Relaxed structures from a DFT study of interstitial O near the interface of Al2O3 on 4H-SiC(0001)

They can include metastable forms and reference structures, such as a clean host or a free molecule. Learned potentials proposed many of the starting structures, and made any amorphous part.

A periodic cell (Al50C75H4O82Si75), relaxed in r2SCAN:
286
Lattice="11.0974 0 0 -0.4268 11.0892 0 0.2194 0.2714 24.2736" pbc="T T T"
C 8.175 0.806 0.113
C 10.321 3.089 0.223
C 7.307 3.753 0.215
C 4.279 4.454 0.186
C 6.482 6.664 0.221
C 0.439 8.209 0.206
C 8.688 8.924 0.229
C 5.584 9.64 0.151
C 2.577 10.492 0.242
C 0.057 0.104 0.278
C 5.169 1.526 0.303
C 3.426 7.524 0.27
C 2.208 2.35 0.369
C 1.287 5.244 0.38
C 9.45 5.983 0.433
Si 6.481 0.273 0.789
Si 8.601 2.528 0.791
Si 5.602 3.275 0.844
Si 4.742 6.206 0.777
Si 6.906 8.418 0.751
Si 3.906 9.237 0.848
Si 9.003 10.694 0.839
Si 0.455 1.851 0.879
Si 7.719 5.454 0.912
Si 1.705 7.021 0.869
Si 0.869 9.907 0.868
Si 3.483 1.083 0.964
Si 2.635 4.066 1.006
Si 9.911 7.705 0.981
Si 10.7 4.747 1.055
C 6.468 0.305 2.711
C 8.598 2.529 2.727
C 5.595 3.271 2.748
C 6.936 8.471 2.655
C 3.856 9.264 2.702
C 9.036 10.686 2.736
C 3.459 1.079 2.808
C 0.494 1.818 2.773
C 7.72 5.475 2.803
C 4.749 6.27 2.751
C 1.755 6.975 2.783
C 9.881 7.714 2.833
C 0.908 9.936 2.762
C 2.621 4.044 2.853
C 10.715 4.749 2.885
Si 5.19 8.07 3.246
Si 1.751 0.566 3.41
Si 9.875 1.316 3.39
Si 6.891 2.027 3.364
Si 3.906 2.796 3.435
Si 8.992 4.241 3.438
Si 6.009 4.985 3.42
Si 3.058 5.776 3.431
Si 8.154 7.215 3.396
Si 2.184 8.708 3.395
Si 10.298 9.449 3.409
Si 7.338 10.186 3.362
Si 4.332 10.941 3.389
Si 0.911 3.522 3.461
Si 0.059 6.486 3.461
C 5.221 8.384 5.092
C 1.751 0.549 5.303
C 9.891 1.318 5.292
C 6.903 1.971 5.273
C 3.885 2.764 5.324
C 0.902 3.503 5.338
C 9.005 4.242 5.322
C 6.037 4.799 5.316
C 3.029 5.712 5.332
C 0.06 6.469 5.337
C 8.151 7.217 5.284
C 2.175 8.689 5.296
C 10.298 9.438 5.298
C 7.388 10.217 5.264
C 4.312 10.961 5.282
O 5.548 7.109 5.618
Si 6.478 0.275 5.905
Si 3.45 1.052 5.929
Si 0.48 1.78 5.941
Si 8.584 2.513 5.928
Si 5.626 3.142 5.94
Si 10.712 4.738 5.949
Si 7.708 5.469 5.924
Si 9.859 7.706 5.919
Si 6.92 8.526 5.886
Si 3.847 9.27 5.919
Si 0.896 9.911 5.929
Si 9.044 10.69 5.917
Si 2.591 3.973 5.955
Si 1.765 6.964 5.956
Si 4.701 5.837 6.083
C 6.442 0.266 7.797
C 3.455 1.016 7.817
C 0.472 1.757 7.826
C 8.565 2.501 7.819
C 5.6 3.214 7.834
C 2.601 3.964 7.844
C 10.709 4.72 7.832
C 7.721 5.466 7.808
C 1.748 6.93 7.835
C 9.852 7.692 7.801
C 6.852 8.42 7.785
C 3.882 9.142 7.812
C 0.9 9.886 7.817
C 9.006 10.648 7.804
C 4.71 6.113 7.909
Si 8.134 0.769 8.442
Si 5.171 1.495 8.445
Si 10.275 2.984 8.445
Si 9.426 5.972 8.445
Si 8.562 8.917 8.433
Si 10.715 11.113 8.443
Si 2.177 2.241 8.466
Si 7.3 3.752 8.465
Si 4.305 4.41 8.52
Si 1.32 5.2 8.472
Si 6.443 6.681 8.453
Si 3.452 7.409 8.461
Si 0.46 8.159 8.455
Si 5.589 9.636 8.455
Si 2.6 10.383 8.46
C 8.108 0.762 10.34
C 5.168 1.517 10.316
C 10.261 2.968 10.328
C 9.445 5.983 10.319
C 6.455 6.681 10.346
C 8.559 8.919 10.315
C 10.717 11.095 10.326
C 2.186 2.25 10.377
C 7.309 3.775 10.384
C 4.313 4.439 10.395
C 1.322 5.182 10.376
C 3.447 7.417 10.361
C 0.472 8.142 10.35
C 5.573 9.627 10.366
C 2.6 10.396 10.364
Si 0.46 1.738 10.916
Si 8.543 2.483 10.908
Si 10.68 4.711 10.949
Si 8.985 10.636 10.915
Si 6.397 0.262 10.99
Si 3.479 1.036 10.975
Si 5.615 3.229 10.955
Si 2.604 3.97 10.982
Si 7.777 5.521 11.043
Si 4.754 6.191 10.961
Si 1.741 6.898 10.977
Si 9.845 7.705 10.964
Si 6.862 8.4 11.001
Si 3.868 9.138 10.967
Si 0.896 9.86 10.957
H 0.481 1.692 12.391
O 10.581 4.666 12.534
H 4.724 6.179 12.454
O 9.065 10.726 12.55
O 6.174 0.305 12.619
O 8.424 2.426 12.57
O 5.602 3.165 12.625
O 1.826 6.854 12.642
O 9.739 7.889 12.618
O 6.904 8.271 12.601
O 3.74 9.229 12.623
O 0.879 9.669 12.603
O 3.624 1.127 12.652
O 2.744 3.989 12.661
O 8.004 5.685 12.676
Al 4.247 10.804 13.487
Al 3.985 2.877 13.592
Al 8.112 7.428 13.565
Al 9.562 1.055 13.748
Al 9.346 4.128 13.666
Al 2.004 8.48 13.682
Al 10.17 9.436 13.694
Al 6.903 2.367 13.774
Al 2.548 5.426 13.938
O 10.317 2.635 14.138
O 10.495 11.135 14.398
O 7.959 1.03 14.612
O 7.735 3.776 14.604
O 8.698 8.915 14.619
O 2.713 10.153 14.604
O 5.132 1.937 14.656
O 3.929 4.395 14.738
O 2.876 7.091 14.734
O 0.465 8.746 14.779
O 2.046 1.721 14.861
Al 1.108 11.09 14.864
Al 0.7 2.829 15.05
O 1.257 4.574 14.968
O 9.756 5.251 15.054
O 5.16 10.439 15.135
O 7.611 6.83 15.242
Al 7.931 5.148 15.738
Al 6.681 11.178 15.78
Al 0.129 5.516 15.983
Al 3.828 9.619 16.071
Al 8.145 8.393 16.223
Al 4.739 1.395 16.271
Al 4.441 4.413 16.422
Al 2.844 7.175 16.492
O 10.961 2.411 16.63
O 0.98 6.901 16.646
Al 0.374 8.628 16.605
O 0.594 10.699 16.604
O 6.232 4.396 16.758
O 4.533 8.009 16.826
O 6.4 1.384 16.902
O 2.315 8.896 16.854
O 7.37 10.021 16.901
O 3.477 11.128 17.028
O 4.053 2.795 17.148
O 9.703 8.467 17.153
O 8.882 5.081 17.323
O 3.255 5.549 17.271
Al 0.234 0.961 17.551
O 0.336 4.723 17.639
Al 6.848 2.958 17.692
Al 10.032 3.588 17.747
O 7.291 7.456 17.718
Al 1.92 10.463 17.852
O 8.528 2.635 18.075
Al 5.628 7.79 18.208
O 1.845 1.124 18.363
Al 1.869 5.198 18.409
Al 8.649 6.497 18.364
O 9.656 11.242 18.53
Al 3.27 2.144 18.589
O 0.583 9.086 18.606
Al 7.12 10.326 18.682
O 5.539 9.498 18.881
Al 9.902 9.099 18.978
O 10.623 2.641 19.231
O 2.37 3.586 19.204
Al 9.148 1.478 19.392
O 6.166 3.474 19.355
O 9.828 7.258 19.427
O 2.684 10.032 19.36
O 4.596 1.21 19.477
O 5.36 6.471 19.516
O 7.367 0.827 19.551
O 8.184 9.31 19.606
O 1.691 6.46 19.682
Al 4.305 10.489 19.663
O 8.136 5.529 19.77
Al 1.783 8.435 19.823
Al 6.476 5.13 19.943
Al 1 2.868 20.108
Al 5.919 2.065 20.454
O 3.393 8.153 20.584
Al 9.434 6.302 20.927
O 10.215 9.733 20.913
O 1.518 1.395 21.021
Al 4.427 6.912 21.06
O 9.62 1.184 21.192
O 0.675 4.205 21.189
Al 1.509 5.832 21.429
Al 8.535 9.204 21.397
O 4.525 10.346 21.426
Al 11.159 0.285 21.476
O 1.37 9.087 21.515
O 4.426 2.586 21.599
O 3.423 5.492 21.601
O 11.024 6.853 21.74
O 8.29 7.417 21.722
O 7.206 2.356 21.79
O 6.445 5.16 21.783
O 5.736 7.897 21.848
O 9.249 4.707 22.02
Al 3.032 9.351 22.023
O 7.289 10.377 21.959
Al 2.978 1.477 22.109
Al 8.268 0.963 22.374
Al 7.658 3.972 22.522
Al 0.014 8.521 22.535
Al 5.77 9.62 22.465
Al 3.946 4.092 22.619
Al 6.887 6.8 22.567
Al 10.845 4.222 22.738
O 2.741 10.99 22.996
O 0.4 0.406 23.128
O 3.515 8.045 23.108
O 9.404 9.181 23.095
O 2.604 2.85 23.168
O 1.232 5.275 23.224
H 5.364 1.79 23.483
H 9.709 6.294 23.618

A periodic cell (Al50C75H4O82Si75, charge +1, net moment 1 μB), relaxed in r2SCAN:
286
Lattice="11.0974 0 0 -0.4268 11.0892 0 0.2194 0.2714 24.2736" pbc="T T T"
C 8.166 0.833 0.087
C 5.573 9.666 0.115
C 0.038 0.134 0.249
C 10.301 3.111 0.215
C 7.29 3.774 0.206
C 4.259 4.463 0.155
C 6.468 6.68 0.18
C 3.41 7.541 0.223
C 0.422 8.228 0.176
C 8.684 8.948 0.189
C 2.561 10.518 0.206
C 5.156 1.561 0.291
C 2.187 2.375 0.344
C 1.268 5.257 0.351
C 9.434 6.004 0.419
Si 6.475 0.307 0.744
Si 4.719 6.211 0.702
Si 6.911 8.439 0.674
Si 8.585 2.553 0.777
Si 5.588 3.312 0.84
Si 1.684 7.031 0.819
Si 3.891 9.257 0.79
Si 0.845 9.934 0.816
Si 8.986 10.719 0.813
Si 3.462 1.116 0.925
Si 0.436 1.876 0.865
Si 7.703 5.476 0.888
Si 2.616 4.09 0.987
Si 10.681 4.767 1.041
Si 9.899 7.725 0.955
C 6.949 8.491 2.574
C 6.466 0.347 2.67
C 8.579 2.557 2.718
C 4.719 6.28 2.66
C 1.729 6.979 2.73
C 3.856 9.266 2.674
C 0.879 9.971 2.706
C 9.012 10.707 2.722
C 3.44 1.115 2.769
C 0.474 1.843 2.764
C 5.58 3.329 2.764
C 2.604 4.075 2.844
C 7.699 5.505 2.788
C 9.868 7.736 2.818
C 10.694 4.771 2.878
Si 5.224 8.024 3.033
Si 2.12 8.711 3.286
Si 7.308 10.204 3.316
Si 4.334 11.004 3.292
Si 1.734 0.591 3.379
Si 9.851 1.339 3.378
Si 6.872 2.079 3.357
Si 3.889 2.833 3.427
Si 8.97 4.268 3.431
Si 5.979 5.072 3.419
Si 3.042 5.811 3.418
Si 0.042 6.503 3.448
Si 8.145 7.236 3.362
Si 10.279 9.472 3.384
Si 0.893 3.547 3.457
O 5.333 8.299 4.689
C 2.151 8.699 5.159
C 7.294 10.191 5.243
C 4.324 10.982 5.177
C 1.745 0.567 5.275
C 9.848 1.319 5.282
C 6.849 2.076 5.277
C 3.876 2.796 5.316
C 0.892 3.528 5.335
C 8.966 4.276 5.322
C 3.027 5.781 5.335
C 0.036 6.494 5.335
C 8.098 7.248 5.274
C 10.289 9.453 5.279
C 5.929 5.144 5.356
Si 3.926 9.223 5.359
Si 6.439 0.325 5.898
Si 3.449 1.053 5.904
Si 0.463 1.789 5.926
Si 8.556 2.541 5.929
Si 5.567 3.324 5.949
Si 7.68 5.518 5.949
Si 9.845 7.728 5.923
Si 6.891 8.505 5.91
Si 0.91 9.925 5.893
Si 9.009 10.678 5.907
Si 2.603 4.02 5.959
Si 10.694 4.754 5.951
Si 1.754 6.992 5.956
Si 4.583 6.328 6.252
C 4.3 8.312 6.772
C 6.423 0.223 7.791
C 3.472 0.962 7.79
C 0.47 1.733 7.807
C 8.554 2.485 7.817
C 5.598 3.21 7.834
C 2.606 3.944 7.848
C 10.701 4.702 7.831
C 7.717 5.458 7.831
C 9.858 7.673 7.801
C 6.854 8.378 7.811
C 0.926 9.844 7.784
C 9 10.62 7.791
C 1.765 6.905 7.865
C 4.715 6.067 8.06
C 3.946 8.926 8.059
Si 8.129 0.746 8.438
Si 5.175 1.474 8.435
Si 2.182 2.206 8.448
Si 10.271 2.96 8.44
Si 8.583 8.89 8.444
Si 2.635 10.308 8.446
Si 10.729 11.083 8.423
Si 7.296 3.736 8.481
Si 1.313 5.17 8.483
Si 9.427 5.95 8.46
Si 6.442 6.638 8.543
Si 0.473 8.125 8.466
Si 4.309 4.366 8.559
Si 5.63 9.601 8.558
Si 3.432 7.281 8.705
C 8.113 0.733 10.331
C 5.173 1.482 10.308
C 10.262 2.934 10.318
C 9.447 5.955 10.328
C 8.563 8.888 10.323
C 10.727 11.056 10.306
C 2.187 2.209 10.355
C 7.303 3.747 10.399
C 4.307 4.388 10.435
C 1.318 5.144 10.388
C 6.458 6.65 10.421
C 0.478 8.104 10.361
C 5.6 9.603 10.445
C 2.619 10.342 10.352
C 3.432 7.333 10.557
Si 0.464 1.701 10.901
Si 8.546 2.454 10.906
Si 8.995 10.61 10.912
Si 6.41 0.252 11.019
Si 3.481 0.994 10.959
Si 5.606 3.187 10.985
Si 2.595 3.924 10.999
Si 10.679 4.673 10.953
Si 9.851 7.676 10.976
Si 3.877 9.1 11.034
Si 0.908 9.823 10.956
Si 7.79 5.485 11.075
Si 4.767 6.114 11.073
Si 1.708 6.843 11.06
Si 6.881 8.371 11.057
H 0.485 1.657 12.375
O 10.577 4.628 12.533
O 9.075 10.706 12.544
O 6.192 0.351 12.647
O 3.602 1.094 12.628
O 8.422 2.389 12.562
O 5.579 3.121 12.649
H 4.798 6.043 12.562
O 9.749 7.865 12.626
O 0.891 9.64 12.601
O 2.704 3.951 12.675
O 8.037 5.638 12.705
O 1.741 6.802 12.719
O 6.927 8.244 12.65
O 3.752 9.249 12.675
Al 4.251 10.847 13.532
Al 3.911 2.82 13.622
Al 8.144 7.403 13.597
Al 9.567 1.04 13.746
Al 9.325 4.119 13.664
Al 1.998 8.47 13.717
Al 10.189 9.422 13.703
Al 6.896 2.311 13.751
Al 2.529 5.414 13.956
O 10.309 2.623 14.127
O 10.519 11.131 14.379
O 7.967 1.003 14.613
O 5.063 1.83 14.639
O 7.718 3.736 14.603
O 8.722 8.898 14.629
O 2.707 10.177 14.63
O 3.909 4.364 14.742
O 2.895 7.091 14.742
O 2.064 1.762 14.816
O 0.465 8.721 14.789
Al 1.125 11.126 14.865
Al 0.69 2.843 15.034
O 1.241 4.58 14.976
O 9.74 5.236 15.053
O 5.177 10.396 15.146
O 7.611 6.816 15.254
Al 7.905 5.124 15.735
Al 6.682 11.161 15.78
Al 0.111 5.521 15.983
Al 3.834 9.608 16.079
Al 8.144 8.386 16.227
Al 4.734 1.383 16.292
Al 4.432 4.413 16.419
Al 2.85 7.172 16.498
O 10.963 2.413 16.612
Al 0.379 8.62 16.611
O 0.603 10.72 16.593
O 6.226 4.395 16.743
O 0.986 6.892 16.657
O 4.531 8 16.83
O 6.401 1.383 16.888
O 2.316 8.894 16.863
O 7.379 10.016 16.904
O 4.054 2.795 17.146
O 9.704 8.458 17.15
O 3.492 11.112 17.051
O 8.864 5.071 17.32
O 3.253 5.546 17.269
Al 0.233 0.973 17.548
O 0.316 4.727 17.637
Al 6.846 2.957 17.674
Al 10.021 3.585 17.727
O 7.291 7.458 17.72
Al 1.916 10.473 17.849
O 8.523 2.624 18.053
Al 5.628 7.791 18.203
O 1.845 1.141 18.352
Al 1.851 5.213 18.389
Al 8.651 6.497 18.352
O 9.658 11.236 18.521
Al 3.262 2.165 18.589
O 0.576 9.094 18.589
Al 7.111 10.328 18.674
O 5.531 9.503 18.869
Al 9.895 9.107 18.959
O 10.618 2.631 19.205
O 2.36 3.606 19.195
O 6.168 3.477 19.338
Al 9.14 1.476 19.369
O 9.824 7.266 19.42
O 2.659 10.061 19.373
O 7.358 0.83 19.543
O 4.59 1.227 19.464
O 5.355 6.468 19.5
O 8.18 9.318 19.597
Al 4.293 10.507 19.628
O 1.676 6.472 19.669
O 8.133 5.537 19.766
Al 1.775 8.436 19.797
Al 6.473 5.131 19.922
Al 0.988 2.88 20.084
Al 5.918 2.069 20.434
O 3.396 8.166 20.54
Al 9.425 6.31 20.913
O 10.218 9.742 20.901
O 1.508 1.408 20.997
Al 4.416 6.918 21.027
O 9.609 1.195 21.168
O 0.65 4.213 21.167
Al 11.15 0.303 21.449
Al 1.49 5.837 21.407
Al 8.534 9.219 21.377
O 4.52 10.366 21.395
O 1.367 9.078 21.492
O 4.414 2.6 21.582
O 3.405 5.51 21.587
O 11.01 6.855 21.732
O 8.291 7.434 21.715
O 7.191 2.366 21.78
O 6.431 5.167 21.765
O 5.723 7.907 21.821
O 7.287 10.387 21.946
O 9.231 4.716 22.017
Al 3.028 9.372 21.966
Al 2.964 1.496 22.078
Al 8.261 0.978 22.345
Al 5.76 9.633 22.422
Al 7.64 3.982 22.507
Al 6.878 6.809 22.527
Al 0.003 8.529 22.497
Al 3.928 4.103 22.589
Al 10.828 4.225 22.718
O 2.729 11.007 22.965
O 0.375 0.475 23.104
O 2.582 2.867 23.144
O 3.501 8.079 23.069
O 9.411 9.215 23.07
O 1.216 5.269 23.204
H 5.358 1.858 23.471
H 9.697 6.308 23.604

A periodic cell (Al50C75H4O82Si75, charge +2), relaxed in r2SCAN:
286
Lattice="11.0974 0 0 -0.4268 11.0892 0 0.2194 0.2714 24.2736" pbc="T T T"
C 8.182 0.831 0.084
C 5.586 9.664 0.13
C 10.316 3.11 0.212
C 7.304 3.773 0.201
C 4.273 4.468 0.16
C 6.479 6.681 0.186
C 0.437 8.23 0.177
C 8.694 8.946 0.199
C 2.579 10.518 0.23
C 0.056 0.128 0.255
C 5.17 1.562 0.29
C 2.201 2.376 0.341
C 3.424 7.546 0.252
C 1.281 5.258 0.351
C 9.448 6.004 0.418
Si 6.492 0.309 0.737
Si 4.734 6.214 0.71
Si 6.921 8.437 0.683
Si 8.6 2.552 0.768
Si 5.602 3.312 0.833
Si 1.694 7.033 0.822
Si 3.914 9.256 0.82
Si 0.865 9.928 0.824
Si 9.002 10.717 0.808
Si 3.476 1.121 0.925
Si 0.451 1.874 0.859
Si 7.717 5.473 0.881
Si 2.629 4.089 0.982
Si 10.694 4.765 1.037
Si 9.915 7.724 0.951
C 6.964 8.489 2.595
C 6.488 0.352 2.663
C 8.596 2.557 2.713
C 4.734 6.281 2.684
C 1.745 6.977 2.74
C 3.892 9.259 2.735
C 0.908 9.961 2.726
C 9.036 10.706 2.719
C 3.453 1.117 2.77
C 0.49 1.839 2.761
C 5.593 3.326 2.761
C 2.615 4.071 2.841
C 7.713 5.502 2.785
C 9.889 7.734 2.816
C 10.708 4.768 2.876
Si 5.257 8.01 3.076
Si 6.891 2.083 3.347
Si 2.145 8.699 3.303
Si 7.332 10.212 3.305
Si 4.36 11.027 3.284
Si 1.75 0.589 3.381
Si 9.868 1.339 3.372
Si 3.901 2.834 3.423
Si 8.984 4.266 3.424
Si 5.995 5.062 3.411
Si 3.049 5.8 3.413
Si 0.055 6.498 3.447
Si 8.172 7.228 3.352
Si 10.299 9.468 3.384
Si 0.904 3.542 3.452
O 5.38 8.278 4.782
C 2.19 8.683 5.202
C 7.319 10.205 5.23
C 4.351 11.018 5.163
C 1.756 0.564 5.279
C 9.859 1.322 5.278
C 6.864 2.083 5.269
C 3.881 2.797 5.315
C 0.893 3.521 5.334
C 8.973 4.275 5.317
C 5.936 5.135 5.347
C 3.014 5.762 5.33
C 0.047 6.488 5.335
C 8.131 7.237 5.26
Si 3.971 9.271 5.302
C 10.31 9.449 5.282
Si 6.461 0.342 5.884
Si 3.453 1.061 5.905
Si 0.468 1.787 5.929
Si 8.566 2.543 5.926
Si 5.573 3.316 5.945
Si 7.69 5.514 5.942
Si 9.864 7.723 5.919
Si 6.96 8.512 5.859
Si 0.924 9.928 5.908
Si 9.03 10.686 5.9
Si 2.595 4.003 5.96
Si 10.696 4.748 5.95
Si 1.752 6.97 5.969
Si 4.569 6.251 6.214
C 4.12 8.438 6.817
C 6.803 8.373 7.745
C 6.407 0.23 7.772
C 3.462 0.975 7.792
C 0.461 1.731 7.81
C 8.544 2.483 7.812
C 5.591 3.215 7.828
C 2.595 3.945 7.848
C 10.688 4.696 7.83
C 7.707 5.459 7.821
C 9.845 7.673 7.795
C 0.919 9.847 7.797
C 8.989 10.62 7.782
C 1.744 6.891 7.872
C 4.7 6.081 8.027
C 3.833 8.937 8.069
Si 8.12 0.748 8.435
Si 5.162 1.485 8.436
Si 10.258 2.956 8.444
Si 8.562 8.89 8.42
Si 10.712 11.085 8.431
Si 2.167 2.214 8.458
Si 7.288 3.736 8.481
Si 1.292 5.159 8.491
Si 9.415 5.948 8.457
Si 6.426 6.634 8.518
Si 0.457 8.124 8.475
Si 5.618 9.617 8.506
Si 2.587 10.368 8.491
Si 4.299 4.368 8.552
Si 3.398 7.249 8.716
C 8.088 0.73 10.323
C 5.153 1.485 10.303
C 10.242 2.93 10.321
C 9.43 5.955 10.321
C 8.531 8.887 10.298
C 10.704 11.055 10.309
C 2.172 2.209 10.362
C 7.289 3.748 10.394
C 4.294 4.391 10.425
C 1.298 5.138 10.391
C 6.436 6.649 10.391
C 0.458 8.104 10.363
C 5.556 9.587 10.38
C 2.589 10.352 10.374
C 3.409 7.321 10.555
Si 0.445 1.701 10.908
Si 8.525 2.452 10.912
Si 8.968 10.609 10.91
Si 6.38 0.24 10.995
Si 3.466 1.001 10.977
Si 5.595 3.188 10.987
Si 2.581 3.925 11.005
Si 10.657 4.67 10.954
Si 9.825 7.675 10.97
Si 6.852 8.365 11.025
Si 3.845 9.09 11.026
Si 0.878 9.822 10.97
Si 7.771 5.489 11.067
Si 4.756 6.112 11.07
Si 1.682 6.836 11.069
H 0.47 1.655 12.381
O 10.553 4.638 12.532
O 9.054 10.708 12.538
O 6.159 0.275 12.611
O 3.598 1.091 12.64
O 8.402 2.387 12.563
O 5.57 3.116 12.644
H 4.807 6.046 12.556
O 9.716 7.878 12.612
O 6.892 8.263 12.618
O 0.868 9.631 12.606
O 2.697 3.952 12.676
O 7.998 5.666 12.69
O 1.72 6.798 12.722
O 3.741 9.224 12.661
Al 4.241 10.806 13.521
Al 3.888 2.809 13.643
Al 8.106 7.422 13.585
Al 9.551 1.042 13.745
Al 9.33 4.123 13.685
Al 1.97 8.457 13.732
Al 10.173 9.422 13.708
Al 6.884 2.351 13.782
Al 2.52 5.409 13.969
O 10.303 2.624 14.128
O 10.514 11.135 14.368
O 7.946 1.012 14.603
O 5.087 1.862 14.648
O 7.721 3.76 14.603
O 8.693 8.912 14.618
O 2.693 10.165 14.615
O 3.899 4.363 14.746
O 2.881 7.086 14.742
O 2.071 1.775 14.797
O 0.44 8.706 14.791
Al 1.122 11.136 14.863
Al 0.685 2.843 15.038
O 1.229 4.58 14.979
O 9.737 5.252 15.056
O 5.166 10.397 15.136
O 7.596 6.826 15.245
Al 7.901 5.141 15.745
Al 6.675 11.159 15.774
Al 0.105 5.524 15.994
Al 3.828 9.609 16.076
Al 8.139 8.39 16.226
Al 4.742 1.387 16.294
Al 4.434 4.413 16.423
Al 2.848 7.172 16.501
O 10.967 2.41 16.613
Al 0.375 8.617 16.615
O 0.604 10.731 16.587
O 6.231 4.395 16.742
O 0.986 6.89 16.667
O 4.527 8.004 16.828
O 2.308 8.896 16.849
O 6.407 1.379 16.894
O 7.374 10.017 16.901
O 3.487 11.117 17.036
O 4.058 2.795 17.148
O 9.701 8.46 17.146
O 8.868 5.075 17.322
O 3.255 5.546 17.269
Al 0.236 0.975 17.56
O 0.318 4.723 17.643
Al 6.853 2.957 17.677
Al 10.025 3.583 17.735
O 7.294 7.457 17.715
Al 1.917 10.472 17.844
O 8.53 2.623 18.061
Al 5.632 7.792 18.195
O 1.851 1.135 18.362
Al 1.856 5.211 18.391
Al 8.656 6.502 18.355
O 9.661 11.227 18.526
Al 3.269 2.162 18.591
O 0.577 9.101 18.59
Al 7.113 10.328 18.674
O 5.536 9.499 18.872
Al 9.895 9.114 18.957
O 10.631 2.617 19.205
O 2.368 3.603 19.198
O 6.175 3.475 19.338
Al 9.148 1.47 19.375
O 9.829 7.272 19.42
O 2.679 10.037 19.352
O 4.595 1.222 19.467
O 5.361 6.467 19.493
O 7.363 0.829 19.552
O 8.181 9.319 19.6
Al 4.301 10.504 19.631
O 1.685 6.474 19.666
O 8.14 5.54 19.769
Al 1.778 8.443 19.803
Al 6.482 5.13 19.918
Al 1 2.874 20.088
Al 5.93 2.064 20.431
O 3.383 8.156 20.577
Al 9.436 6.316 20.912
O 10.218 9.733 20.914
O 1.524 1.404 21.007
Al 4.426 6.911 21.013
O 9.625 1.186 21.175
O 0.663 4.212 21.168
Al 1.503 5.84 21.402
Al 8.532 9.215 21.379
O 4.52 10.363 21.399
Al 11.168 0.293 21.454
O 1.371 9.117 21.497
O 4.431 2.597 21.587
O 3.417 5.51 21.591
O 11.026 6.866 21.73
O 8.297 7.432 21.72
O 7.206 2.364 21.78
O 6.437 5.164 21.765
O 5.723 7.9 21.825
O 9.244 4.72 22.018
Al 3.034 9.372 21.984
O 7.286 10.382 21.956
Al 2.984 1.492 22.084
Al 8.269 0.973 22.34
Al 5.758 9.626 22.428
Al 7.654 3.982 22.498
Al 6.883 6.805 22.527
Al 0.006 8.544 22.487
Al 3.946 4.103 22.584
Al 10.841 4.226 22.713
O 2.761 11.009 22.993
O 0.408 0.445 23.11
O 2.599 2.869 23.145
O 3.523 8.109 23.108
O 9.411 9.211 23.08
O 1.225 5.275 23.205
H 5.366 1.859 23.469
H 9.712 6.309 23.603
